First-principles data

## ZnPdPtHf (space group I-4m2)
HSE results
minimum optical phonon frequency ω_min at the Γ point (imaginary modes negative): 105.9 cm-1

## Pd2LaSi (space group R-3m)
HISS results
minimum optical phonon frequency ω_min at the Γ point (imaginary modes negative): 81.32 cm-1

## PdKCsGe2 (space group P-6m2), -1% biaxial strain parallel to (10-10)
r²SCAN results
minimum optical phonon frequency ω_min at the Γ point (imaginary modes negative): 11.03 cm-1

## GaIn4P2As3 (space group Imm2), +3% biaxial strain in the (001) plane
SevenNet-l3i5+D3(BJ) (machine-learned potential) results
minimum optical phonon frequency ω_min at the Γ point (imaginary modes negative): 46.72 cm-1

## Ag3ZnIn2 (space group P4/mmm)
GGA-PBEsol results
minimum optical phonon frequency ω_min at the Γ point (imaginary modes negative): 35.30 cm-1

## MoTaCN (space group R3m)
GGA-PBEsol results
minimum optical phonon frequency ω_min at the Γ point (imaginary modes negative): 147.3 cm-1

## ordered Hf0.5Zr0.5STe (space group P-3m1), +1.5% biaxial strain parallel to (0001)
vdW-DF results
minimum optical phonon frequency ω_min at the Γ point (imaginary modes negative): 12.56 cm-1

## GaGeO3 (space group P-31m), -3.6% uniaxial strain along [11-20]
r²SCAN results
minimum optical phonon frequency ω_min at the Γ point (imaginary modes negative): 144.1 cm-1
average ε∞: 3.692
static refractive index n(0) averaged over directions: 1.921

## AgNCO (space group Cmcm), +0.8% biaxial strain parallel to (010)
r2SCAN+D3(BJ) results
minimum optical phonon frequency ω_min at the Γ point (imaginary modes negative): 22.94 cm-1

## ordered Ba0.75Sr0.25GaSi (space group P-6m2), uniaxially strained by -0.75% along [0001]
GGA-PBEsol results
minimum optical phonon frequency ω_min at the Γ point (imaginary modes negative): 19.53 cm-1

## ordered In0.75Al0.25As0.75Sb0.25 (space group Pmm2), at a pressure of 1.5 GPa
r²SCAN results
minimum optical phonon frequency ω_min at the Γ point (imaginary modes negative): 39.73 cm-1

## WCu3 (space group Pm-3m)
AM05 results
minimum optical phonon frequency ω_min at the Γ point (imaginary modes negative): 125.8 cm-1

## ordered Hf0.5Zr0.5Ni2 (space group F-43m)
MACE-MPA-0 (machine-learned potential) results
minimum optical phonon frequency ω_min at the Γ point (imaginary modes negative): 87.33 cm-1

## TiNiCu (space group I4mm)
EAM (force field) results
remark: doubtful: it relaxed to a cell whose proportions differ from the given one's by over 8%
minimum optical phonon frequency ω_min at the Γ point (imaginary modes negative): 208.8 cm-1

## PbSc2S4 (space group R-3m)
BEEF-vdW results
minimum optical phonon frequency ω_min at the Γ point (imaginary modes negative): 15.11 cm-1

## D022 Pt3Ta, lattice parameters set to VPt3 values
HSE results
minimum optical phonon frequency ω_min at the Γ point (imaginary modes negative): 131.4 cm-1